First-principles data

r²SCAN-D4/SMD//B3LYP-D4 predicts that Hf silicate Hf-O scission by HF with H3O⁺ (aqueous, cluster model Hf(OSiH3)2(OH)-OSiH3) (explicit solvation by 3 extra waters, 1 molar etchant in preassociated form, bond from metal to entering group formed first) (remark: this method missed its lab check; in ωB97M-V/SMD it lies below a neighboring minimum, so is no barrier from that side; includes the metal's uptake of water; the metal may hold too few waters; forms with a further bridge, which can be much lower, were left out) has a TS2 free energy referenced to the free reactants (H-transfer step, T = 25 °C) of -87.1 kJ mol⁻¹.
ωB97M-V//ωB97X-D3(BJ) predicts that the pre-reactive complex for the protonolysis reaction Hf(OH)3I + H2O → Hf(OH)4 + HI in the gas phase (2S+1 = 1) (remark: not checked against measurements) has an enthalpy at 298 K with respect to the infinitely separated reactants of -59.4 kJ mol⁻¹.
rev-vdW-DF2 on r²SCAN+rVV10 geometries predicts that the reaction Hf-O + H2 → Hf-H + H-O of one molecule with one Hf-O bond in amorphous HfAl2O5 (at one 2.09 Å bond picked for a low transition state, with the attacked Hf bonded to 6 O, and the leaving O to 2 Al and 1 Hf at angles of 99° and 111° to the bond) (remark: barely checked against measurements; a learned potential made the glass; other bonds change too; probably about 0.2 eV too low, to judge by coupled cluster on molecules; the search is unsure in glasses with a metal; the attacked bond doesn't fully break) has a transition state energy ETS (referenced to the free gas and pristine glass) of 1.34 eV.
DFT-PBEsol predicts that S-for-Ni substitution at the coincidence-site-lattice interface of NiSi2(111) and 3C-SiC(111), both Si-terminated (A = 1.13 nm² per solute, coincidence lattice of 9:13 surface meshes, azimuthal rotation 13.9°, SiC strained by 2.9% and 2.9%) (remark: the same calculation in r2SCAN missed its lab check; an idealized interface, with no sites tried inside the SiC; the conductor would break within itself first; includes a transfer of charge that parted faces wouldn't have) has a change in Griffith work of interfacial separation per solute atom (Rice-Wang, negative if embrittling), solute on the SiC fracture surface of -2.36 eV.
r²SCAN-D4//ωB97X-D3(BJ) predicts that gaseous TeH(OtBu) (name: (tert-butoxo)hydridotellurium) (remark: not checked against measurements; the ion is at best metastable) has an adiabatic IE of 7.76 eV.
r²SCAN+rVV10 gives a supported Au_2 cluster on 1L SnS2 (1T polytype) (unreacted with the surface) (remark: this method missed its lab check) an E(heaped or upright) − E(flat-lying) of -0.08 eV.
r²SCAN+rVV10 gives a loss peak (mostly the scissor of SH2 bonded to Zn; the higher in wavenumber of 2 such) in the infrared difference spectrum (after less before, reacting groups only, field normal to the surface, 20 cm-1 line width) of the step S-H* + MoO2Cl2 → S-MoO2Cl* + HCl on zinc-blende ZnS(110) with 1 ML of H2S (one per surface Zn), one-third dissociated into SH and H (computational cell 1.2 nm² in area) (remark: not checked against measurements; the product may have lower forms) an IR intensity loss per cell (equivalent single line of the same peak height) of 1.2 km/mol.
PW6B95-D3(BJ)//ωB97X-D3(BJ) predicts that the gas-phase ligand exchange Rh(Me-amd)(CO)2 + AlCl3 → RhCl(CO)2 + Al(Me-amd)Cl2 (Me-amd: N,N'-dimethylacetamidinate) (remark: not checked against measurements) has a relative enthalpy ΔH of the singlet TS in step 2 of 2 at 298 K (separated reactants as zero) of -117.5 kJ mol⁻¹.
DFT-r2SCAN gives a Si dangling bond (backed by three Si, a model of the Pb1 centre) with Sb in place of the Si near the interface of Si4O5N2 layer on Si(001) (d_int = 1.1 Å (in Si, from interface #2)) (remark: one site in one model; one charge is only metastable; the same calculation in HSE06 missed its lab check) a trap energy ET − EV for the +2/+1 transition, referenced to the Si valence band of -0.11 eV, a trap energy ET − EV for the +2/0 transition, referenced to the Si valence band of -0.46 eV and a trap energy ET − EV for the +1/0 transition, referenced to the Si valence band of -0.82 eV.
optB88-vdW//rev-vdW-DF2 predicts that HF adsorbed on Rh(111) already carrying 9.9 F adatoms per square nanometre (slab area 1.01 × 10⁻¹⁴ cm² per cell) (remark: the same calculation in rev-vdW-DF2 missed its lab check on clean surfaces; an adsorbed state may be short-lived) has an adsorption energy E_ads (negative = bound) of -0.76 eV.
HSE06 on r²SCAN geometries predicts that an O atom (bonded to 4 In; 3.78 Å from the defect) at interstitial H (charge -1; as H on metal; nearest metals Zn at 1.7 Å, In at 1.9 Å, In at 3.1 Å, Zn at 3.2 Å and In at 3.2 Å) in amorphous In-Ga-Zn-O (In:Ga:Zn = 4:1:1) (remark: such values missed their lab check; a learned potential made the glass; usually not the lowest form at this charge) has a C_Q (e²qQ/h) of ¹⁷O of -3.45 MHz.
r²SCAN+rVV10 gives a shorted capacitor of tetragonal (P42/nmc) HfO2 (100) between O-ended IrO2(100) electrodes (8 cation planes thick, clamped to the polar phase's lattice, pseudocubic indices, fourfold axis in the plane along the polar phase's long axis, rutile IrO2 strained to fit the film, abrupt single-domain model) (remark: not checked against measurements) a min. principal electrode strain for lattice matching to the film (tensile > 0) of -5.1 % and a maximum principal strain of the electrode matched to the film (tensile positive) of -3.4 %.
binary-encounter-Bethe (BEB) theory on G0W0 levels//ωB97X-D3(BJ) gives gaseous In(SiCl3)Cl2 (name: dichloro(trichlorosilyl)indium) (remark: not checked against measurements) a Maxwell-averaged electron ionisation rate coefficient ⟨σv⟩ at Te = 2 eV of 4e-16 m³/s, a Maxwell-averaged electron ionisation rate coefficient ⟨σv⟩ at Te = 3 eV of 4e-15 m³/s, a Maxwell-averaged electron ionisation rate coefficient ⟨σv⟩ at Te = 5 eV of 2.9e-14 m³/s and a Maxwell-averaged electron ionisation rate coefficient ⟨σv⟩ at Te = 10 eV of 1.6e-13 m³/s.
DFT-r2SCAN gives the Mg-S pair (Mg_Hf–S_O) in monoclinic hafnium dioxide (charge +2, at a 3-fold site of O, C1 symmetry, atom: the defect's S, with 2 O, 1 Mg and 2 Hf as neighbours) a highest single-atom vibrational wavenumber with all other atoms frozen of 567 cm⁻¹, a single-atom vibrational frequency along the axis of intermediate stiffness with all other atoms frozen of 498 cm⁻¹ and an Einstein-oscillator wavenumber ν̃_E for one atom vibrating along its axis of smallest force constant in an otherwise rigid lattice of 383 cm⁻¹.
ωB97X-D3(BJ) predicts that the transition state of the gas-phase abstraction Hf(N(CH3)2)3Cp + CH3 → Hf(CH3NCH2)(N(CH3)2)2Cp + CH4 (doublet path) has a magnitude of ν_imag of 1306 cm⁻¹, an overall charge on the first reactant's atoms by Hirshfeld (stockholder) partitioning of 0.07 e and an integrated spin density on the atoms of reactant 1 of 0.43.
TASK predicts that an O vacancy near the interface of HfO2/SiO2 on Si(001) (model 2) (1.0 Å into the amorphous SiO2 from interface 3, the second interface of SiO2 with HfO2, at a site bonded to 2 Si) (remark: one site in one model; not converged with the cell's size; the same calculation in HSE06 missed its lab check) has an effective correlation energy U (negative for negative-U behavior), charge state +1 of -1.07 eV.
r²SCAN+rVV10 predicts that a free-standing (-111) slab of monoclinic (P21/c) ZrO2 with 6 cation layers (with 2 H2O taken up on each face, doped with 2 N for O and 1 O vacancy per 44 Å² cell, dopants in the second cation layer) (remark: not checked against measurements) has an average bond-vector distortion on doping, cation layer 1 counted from the dopant side of 0.16 Å, an average bond-vector distortion on doping, cation layer 2 counted from the dopant side of 0.43 Å, an average bond-vector distortion on doping, cation layer 3 counted from the dopant side of 0.04 Å, an average bond-vector distortion on doping, cation layer 4 counted from the dopant side of 0.02 Å, an average bond-vector distortion on doping, cation layer 5 counted from the dopant side of 0.01 Å and an average bond-vector distortion on doping, cation layer 6 counted from the dopant side of 0.01 Å.
rev-vdW-DF2 on r²SCAN+rVV10 geometries predicts that the reaction Si-C + H2S → Si-SH + H-C of one molecule with one Si-C bond in Si42C10O64 model of amorphous silicon oxycarbide containing 9 at.% carbon and no hydrogen (mean of representative bonds, n = 3) (remark: barely checked against measurements; the glass is a bond-switching model; probably about 0.2 eV too low, to judge by coupled cluster on molecules; many such bonds gave no path) has a transition state energy ETS (referenced to the free gas and pristine glass) of 2.66 eV and an activation energy relative to the molecule's lowest-energy state next to the bond of 3.08 eV.
HSE06 on r²SCAN geometries gives an O atom (bonded to 3 In; 2.97 Å from the defect) at an O vacancy holding one H (charge +1; as H on metal; the missing O was bonded to 2 In and 2 Ga; nearest metals Ga at 2.1 Å, In at 2.2 Å, Ga at 2.4 Å, In at 2.9 Å and In at 3.4 Å) in amorphous In-Ga oxide (In:Ga = 1:1) (remark: such values missed their lab check; a learned potential made the glass; the structure isn't a minimum in HSE06) a C_Q (e²qQ/h) of ¹⁷O of 4.39 MHz.
DD-RSH-CAM predicts that substitutional Te on the As site (Te_As) in ordered AlSb0.125As0.875 in F-43m, cubic (ordered-alloy host, Wyckoff position 24g, coordinated by 4 Al atoms (mean bond length 2.47 Å)) (remark: a further charge may be stable; this method missed its lab check) has a most positive stable charge state of 1 e and a minimum stable charge q_min of 0.00 e.
DFT-HSE06 predicts that substitutional Ag on the In site (Ag_In) in bixbyite indium sesquioxide (charge +1, spin 1/2, on the In site with 6 O at a mean 2.18 Å, about Ci symmetry, nucleus: In with 6 O at 2.12 to 2.26 Å, 3.37 Å from the atom with the most spin, mean of 2 alike) (remark: the isotropic part lacks core polarization) has a smallest-magnitude principal component of the indium-115 hyperfine interaction of -50.6 MHz, an indium-115 hyperfine tensor eigenvalue with the second-largest absolute value of -52.1 MHz and an A(¹¹⁵In) principal value (largest in magnitude) of -53.5 MHz.
DFT-r2SCAN predicts that an O atom (bonded to 3 Ga; 2.34 Å from the defect) at an O vacancy (charge +2; the missing O was bonded to 3 Ga; nearest metals Ga at 2.2 Å, Ga at 2.4 Å, Ga at 2.5 Å, Ga at 2.5 Å and Ga at 2.8 Å) in amorphous ternary oxide containing gallium and zinc in a mole ratio of 5 to 1 (remark: such values missed their lab check; a learned potential made the glass; includes a lasting rearrangement of the glass) has a C_Q (e²qQ/h) of ¹⁷O of 6.48 MHz and an EFG tensor asymmetry of 0.25.
RPBE at r²SCAN's lattice gives the F-H pair (F_O–H_i) in cubic scandium(III) oxide in Ia-3, cubic (charge 0, C1 symmetry, local vibrational mode: the highest of 3) an ω_harm (80-site cell, 1 k-point) of 1392 cm⁻¹.
r²SCAN+rVV10 predicts that a surface Y atom (bonded to 6 O, and to Cl of the adsorbate; 1.4 Å below the adsorbate-free surface's top heavy atom) beside the adsorbed product of the step O-H* + TiCl4 → O-TiCl3* + HCl on hydroxylated bixbyite Y2O3(111) substrate with 3.1 × 10¹⁴ bridging OH groups/cm² (areal coverage of 0.52 per square nanometer) (remark: the product may have lower forms) has a shortest Y-O bond distance of 2.23 Å, a longest Y-O bond distance of 2.58 Å and an Y(surface)-Cl(adsorbate) bond distance of 2.98 Å.
r²SCAN-D4//ωB97X-D3(BJ) gives the gas-phase dissociation Ga(OH)(Me-amd)2 → Ga(Me-amd)2 + OH (Me-amd: N,N'-dimethylacetamidinato) (remark: not checked against measurements) a bond dissociation energy D_0 of 4.43 eV.
PBE0-D3(BJ)/SMD//B3LYP-D4 with no outer waters gives the aqueous conversion of [WF4(H2O)2] (octahedral, triplet) to [WF4(H2O)3] (capped trigonal prismatic, triplet) (water gained or lost referenced to the liquid) (remark: not checked against measurements) a standard Gibbs energy change at 25 °C of 46.1 kJ mol⁻¹.
DFT-r2SCAN predicts that cleavage through a sheet of interstitial H in the (100) plane of Mo in Im-3m (2.52 H per nm² or 1 per 4 primitive cells of the plane, neutral cell, cut between atomic planes 1.58 Å apart) (remark: r2SCAN probably overstates the clean faces' magnetism) has a cohesive stress at a rigid separation of 0.25 Å of 28.5 GPa, a cohesive stress at a rigid separation of 0.45 Å of 37.4 GPa, a cohesive stress at a rigid separation of 0.65 Å of 40.0 GPa, a cohesive stress at a rigid separation of 0.9 Å of 37.4 GPa, a cohesive stress at a rigid separation of 1.4 Å of 26.6 GPa and a cohesive stress at a rigid separation of 2.2 Å of 11.4 GPa.
DFT-r2SCAN gives the Al-C pair (Al_Hf–C_O) in ordered Hf0.5Zr0.5O2 in Pc, monoclinic (polar orthorhombic phase, Hf and Zr in alternate (001) planes, charge +3, at a 3-fold site of O, C1 symmetry, local vibrational mode: the highest of 3) a proportion of the vibrational mode's kinetic energy localised on the carbon of the defect of 0.61, a mode kinetic energy fraction on O at 1.29 Å from the defect's C of 0.29 and a mode kinetic energy fraction on O at 1.30 Å from the defect's C of 0.08.
r²SCAN with half a core hole gives an O atom (of a hydroxyl; neighbours Zn at 1.96 Å (which has 4 O), Zn at 1.96 Å (4 O), Zn at 2.19 Å (5 O); H at 0.978 Å; 0.98 Å from the defect) at interstitial H (charge +1; as a hydroxyl; nearest metals Zn at 2.4 Å, Zn at 2.5 Å, Zn at 2.5 Å, In at 2.6 Å and In at 3.0 Å) in amorphous In-Ga-Zn-O (In:Ga:Zn = 2:1:2) (1 eV broadening applied, energy calibrant: measured ZnO peak) (remark: such values missed their lab check; a learned potential made the glass; includes a lasting rearrangement of the glass) an oxygen K-edge photoabsorption onset (defined by σ reaching 0.25 Mb) of 534.62 eV, an O K-edge absorption centroid position in the 528–548 eV window of 540.34 eV, an O K-edge NEXAFS peak position (1st of 3) of 538.0 eV, an O K-edge NEXAFS peak energy (2nd peak out of 3) of 539.7 eV and a photon energy at the 3rd of 3 O K-edge absorption maxima of 545.0 eV.
r²SCAN+rVV10 predicts that Ti-doped tetragonal Hf0.5Zr0.5O2 (P42/nmc) with 12.5% of the cation sites substituted (film constrained in plane to the (111) net of the polar phase, biaxially strained by +2%, own lowest-energy orientation, alloy modeled by one Hf14Zr14Ti4O64 SQS) (remark: this method missed its lab check; the tetragonal cell is distorted, and is tetragonal only on average) has an energy relative to the polar orthorhombic Pca2_1 film of 8.4 meV per formula unit.
G0W0@ωB97X-D3(BJ)//ωB97X-D3(BJ) gives gaseous SeH(NEtMe) (name: (ethylmethylamido)hydridoselenium) (remark: not checked against measurements) an ionization energy of occupied level 13, counted from the highest, degenerate levels grouped of 21.3 eV, an ionization energy of occupied level 14, counted from the highest, degenerate levels grouped of 22.6 eV, an ionization energy of occupied level 15, counted from the highest, degenerate levels grouped of 24.2 eV and an ionization energy of occupied level 16, counted from the highest, degenerate levels grouped of 28.3 eV.
RPBE gives interstitial F at the metastable form of the coincidence interface of Si-terminated NiSi2(111) with N-terminated TiN(111) (one solute atom per 0.88 nm², matched at 7:12 surface cells, rotated by 10.9°, TiN strained by -2.8% and -2.8%) (remark: not checked against measurements; an idealized interface, with no sites tried inside the TiN; the clean interface may be only metastable) an E_seg at the most stable site, relative to a bulk NiSi2 interstitial site (negative = bound) of -1.84 eV.